First-principles data

Calculations on the 119Sn Mössbauer spectrum of MnSnRuO6 [P42nm] with r2SCAN yield a Sn isomer shift δ (vs. CaSnO<sub>3</sub> or SnO<sub>2</sub>) of 0.20 mm/s, an electric quadrupole splitting at the tin nucleus of 0.50 mm/s, a principal component of the electric field gradient at the tin site of 5.20 ×10²¹ V/m² and a (V<sub>xx</sub> − V<sub>yy</sub>)/V<sub>zz</sub> at the Sn site of 0.99.
With r2SCAN+rVV10, we obtain for the Mössbauer signal from 119Sn nuclei in MgNa<sub>2</sub>Se<sub>4</sub>Sn [C2] a Sn isomer shift δ (vs. CaSnO<sub>3</sub> or SnO<sub>2</sub>) of 1.54 mm/s, an electric quadrupole splitting at the tin nucleus of -0.54 mm/s, a principal component of the electric field gradient at the tin site of 6.46 ×10²¹ V/m² and a (V<sub>xx</sub> − V<sub>yy</sub>)/V<sub>zz</sub> at the Sn site of 0.32.
With r2SCAN+rVV10, we obtain for the Mössbauer signal from 119Sn nuclei in LaOSe<sub>2</sub>Sn [P4/nmm] a Sn isomer shift δ (vs. CaSnO<sub>3</sub> or SnO<sub>2</sub>) of 2.55 mm/s, an electric quadrupole splitting at the tin nucleus of 1.25 mm/s, a principal component of the electric field gradient at the tin site of -15.0 ×10²¹ V/m² and a (V<sub>xx</sub> − V<sub>yy</sub>)/V<sub>zz</sub> at the Sn site of 0.00.
With r2SCAN+rVV10, we obtain for the Mössbauer signal from 119Sn nuclei in Cl<sub>4</sub>HgSnTl<sub>2</sub> [C2/m] a Sn isomer shift δ (vs. CaSnO<sub>3</sub> or SnO<sub>2</sub>) of 4.35 mm/s, an electric quadrupole splitting at the tin nucleus of -0.35 mm/s, a principal component of the electric field gradient at the tin site of 3.73 ×10²¹ V/m² and a (V<sub>xx</sub> − V<sub>yy</sub>)/V<sub>zz</sub> at the Sn site of 0.89.
With r2SCAN, we obtain for the Mössbauer signal from 119Sn nuclei in Ag<sub>6</sub>Au<sub>5</sub>Sn [Immm] a Sn isomer shift δ (vs. CaSnO<sub>3</sub> or SnO<sub>2</sub>) of 2.12 mm/s and an electric quadrupole splitting at the tin nucleus of 0.15 mm/s.
With r2SCAN, we obtain for the 119Sn Mössbauer spectrum of Mg2Pd3Sn3 [P63/mcm] a Sn isomer shift δ (vs. CaSnO<sub>3</sub> or SnO<sub>2</sub>) of 2.15 mm/s, an electric quadrupole splitting at the tin nucleus of -1.55 mm/s, a principal component of the electric field gradient at the tin site of 17.8 ×10²¹ V/m² and a (V<sub>xx</sub> − V<sub>yy</sub>)/V<sub>zz</sub> at the Sn site of 0.57.
With r2SCAN+rVV10, we obtain for the Mössbauer signal from 119Sn nuclei in AuBi<sub>2</sub>Sn [P4/nmm] a Sn isomer shift δ (vs. CaSnO<sub>3</sub> or SnO<sub>2</sub>) of 2.45 mm/s.
Calculations on the 119Sn Mössbauer spectrum of Sc6Sn2P [P-62m] with r2SCAN yield a Sn isomer shift δ (vs. CaSnO<sub>3</sub> or SnO<sub>2</sub>) of 1.77 mm/s, an electric quadrupole splitting at the tin nucleus of -0.92 mm/s, a principal component of the electric field gradient at the tin site of 11.0 ×10²¹ V/m² and a (V<sub>xx</sub> − V<sub>yy</sub>)/V<sub>zz</sub> at the Sn site of 0.00.
Calculations on the 119Sn Mössbauer spectrum of PaSnI6 [C2/m] with r2SCAN+rVV10 yield a Sn isomer shift δ (vs. CaSnO<sub>3</sub> or SnO<sub>2</sub>) of 3.99 mm/s, an electric quadrupole splitting at the tin nucleus of -0.52 mm/s, a principal component of the electric field gradient at the tin site of 6.28 ×10²¹ V/m² and a (V<sub>xx</sub> − V<sub>yy</sub>)/V<sub>zz</sub> at the Sn site of 0.09.
With r2SCAN, we obtain for the 119Sn Mössbauer spectrum of La2InSn2 [P4/mbm] a Sn isomer shift δ (vs. CaSnO<sub>3</sub> or SnO<sub>2</sub>) of 2.03 mm/s, an electric quadrupole splitting at the tin nucleus of 1.59 mm/s, a principal component of the electric field gradient at the tin site of -19.1 ×10²¹ V/m² and a (V<sub>xx</sub> − V<sub>yy</sub>)/V<sub>zz</sub> at the Sn site of 0.08.
With r2SCAN, we obtain for the 119Sn Mössbauer spectrum of SrGa2SnO6 [R-3] a Sn isomer shift δ (vs. CaSnO<sub>3</sub> or SnO<sub>2</sub>) of 0.22 mm/s, an electric quadrupole splitting at the tin nucleus of -0.61 mm/s, a principal component of the electric field gradient at the tin site of 7.35 ×10²¹ V/m² and a (V<sub>xx</sub> − V<sub>yy</sub>)/V<sub>zz</sub> at the Sn site of 0.00.
With r2SCAN, we obtain for the Mössbauer signal from 119Sn nuclei in AcKO<sub>4</sub>Sn [I4mm] a Sn isomer shift δ (vs. CaSnO<sub>3</sub> or SnO<sub>2</sub>) of 0.17 mm/s, an electric quadrupole splitting at the tin nucleus of 0.68 mm/s, a principal component of the electric field gradient at the tin site of -8.16 ×10²¹ V/m² and a (V<sub>xx</sub> − V<sub>yy</sub>)/V<sub>zz</sub> at the Sn site of 0.00.
Calculations on the Mössbauer signal from 119Sn nuclei in MgPdRuSn [F-43m] with r2SCAN yield a Sn isomer shift δ (vs. CaSnO<sub>3</sub> or SnO<sub>2</sub>) of 1.26 mm/s and an electric quadrupole splitting at the tin nucleus of 0.00 mm/s.
Calculations on the Mössbauer signal from 119Sn nuclei in Al<sub>2</sub>Na<sub>2</sub>S<sub>6</sub>Sn [C2/m] with r2SCAN yield a Sn isomer shift δ (vs. CaSnO<sub>3</sub> or SnO<sub>2</sub>) of 1.03 mm/s, an electric quadrupole splitting at the tin nucleus of 0.34 mm/s, a principal component of the electric field gradient at the tin site of -4.03 ×10²¹ V/m² and a (V<sub>xx</sub> − V<sub>yy</sub>)/V<sub>zz</sub> at the Sn site of 0.18.
Calculations on the Mössbauer signal from 119Sn nuclei in CoScSn [Cmcm] with r2SCAN yield a Sn isomer shift δ (vs. CaSnO<sub>3</sub> or SnO<sub>2</sub>) of 1.63 mm/s, an electric quadrupole splitting at the tin nucleus of -0.97 mm/s, a principal component of the electric field gradient at the tin site of 10.3 ×10²¹ V/m² and a (V<sub>xx</sub> − V<sub>yy</sub>)/V<sub>zz</sub> at the Sn site of 0.91.
With r2SCAN, we obtain for the Mössbauer signal from 119Sn nuclei in As<sub>2</sub>PdSn [C2/m] a Sn isomer shift δ (vs. CaSnO<sub>3</sub> or SnO<sub>2</sub>) of 2.55 mm/s, an electric quadrupole splitting at the tin nucleus of -1.72 mm/s, a principal component of the electric field gradient at the tin site of 20.2 ×10²¹ V/m² and a (V<sub>xx</sub> − V<sub>yy</sub>)/V<sub>zz</sub> at the Sn site of 0.40.
Calculations on the Mössbauer signal from 119Sn nuclei in BaOSnTe [Pnma] with r2SCAN+rVV10 yield a Sn isomer shift δ (vs. CaSnO<sub>3</sub> or SnO<sub>2</sub>) of 2.97 mm/s, an electric quadrupole splitting at the tin nucleus of 2.43 mm/s, a principal component of the electric field gradient at the tin site of -29.3 ×10²¹ V/m² and a (V<sub>xx</sub> − V<sub>yy</sub>)/V<sub>zz</sub> at the Sn site of 0.04.
Calculations on the 119Sn Mössbauer spectrum of Y4RuSn [C2/c] with r2SCAN yield a Sn isomer shift δ (vs. CaSnO<sub>3</sub> or SnO<sub>2</sub>) of 1.81 mm/s, an electric quadrupole splitting at the tin nucleus of -1.18 mm/s, a principal component of the electric field gradient at the tin site of 14.2 ×10²¹ V/m² and a (V<sub>xx</sub> − V<sub>yy</sub>)/V<sub>zz</sub> at the Sn site of 0.07.
Calculations on the Mössbauer signal from 119Sn nuclei in CdCl<sub>8</sub>Sn<sub>2</sub>Sr [P-1] with r2SCAN+rVV10 yield a Sn isomer shift δ (vs. CaSnO<sub>3</sub> or SnO<sub>2</sub>) of 4.13 mm/s, an electric quadrupole splitting at the tin nucleus of 0.58 mm/s, a principal component of the electric field gradient at the tin site of -6.79 ×10²¹ V/m² and a (V<sub>xx</sub> − V<sub>yy</sub>)/V<sub>zz</sub> at the Sn site of 0.38.
With r2SCAN, we obtain for the Mössbauer signal from 119Sn nuclei in dolomite-type B<sub>2</sub>MnO<sub>6</sub>Sn a Sn isomer shift δ (vs. CaSnO<sub>3</sub> or SnO<sub>2</sub>) of 0.04 mm/s, an electric quadrupole splitting at the tin nucleus of 0.14 mm/s, a principal component of the electric field gradient at the tin site of -1.69 ×10²¹ V/m² and a (V<sub>xx</sub> − V<sub>yy</sub>)/V<sub>zz</sub> at the Sn site of 0.00.
With r2SCAN, we obtain for the Mössbauer signal from 119Sn nuclei in BaCd<sub>2</sub>Na<sub>2</sub>Sn<sub>2</sub> [R-3m] a Sn isomer shift δ (vs. CaSnO<sub>3</sub> or SnO<sub>2</sub>) of 1.89 mm/s, an electric quadrupole splitting at the tin nucleus of 0.52 mm/s, a principal component of the electric field gradient at the tin site of -6.26 ×10²¹ V/m² and a (V<sub>xx</sub> − V<sub>yy</sub>)/V<sub>zz</sub> at the Sn site of 0.00.
Calculations on the Mössbauer signal from 119Sn nuclei in AgSnSr [Imm2] with r2SCAN yield a Sn isomer shift δ (vs. CaSnO<sub>3</sub> or SnO<sub>2</sub>) of 1.91 mm/s, an electric quadrupole splitting at the tin nucleus of -1.45 mm/s, a principal component of the electric field gradient at the tin site of 17.4 ×10²¹ V/m² and a (V<sub>xx</sub> − V<sub>yy</sub>)/V<sub>zz</sub> at the Sn site of 0.00.
With r2SCAN+rVV10, we obtain for the Mössbauer signal from 119Sn nuclei in BeF<sub>4</sub>Sn [P2<sub>1</sub>/m] a Sn isomer shift δ (vs. CaSnO<sub>3</sub> or SnO<sub>2</sub>) of 3.86 mm/s, an electric quadrupole splitting at the tin nucleus of 1.47 mm/s, a principal component of the electric field gradient at the tin site of -17.7 ×10²¹ V/m² and a (V<sub>xx</sub> − V<sub>yy</sub>)/V<sub>zz</sub> at the Sn site of 0.12.
Calculations on the Mössbauer signal from 119Sn nuclei in Ni<sub>2</sub>PdSc<sub>3</sub>Sn<sub>3</sub> [P-62m] with r2SCAN yield a Sn isomer shift δ (vs. CaSnO<sub>3</sub> or SnO<sub>2</sub>) of 1.66 mm/s, an electric quadrupole splitting at the tin nucleus of 1.02 mm/s, a principal component of the electric field gradient at the tin site of -11.1 ×10²¹ V/m² and a (V<sub>xx</sub> − V<sub>yy</sub>)/V<sub>zz</sub> at the Sn site of 0.83.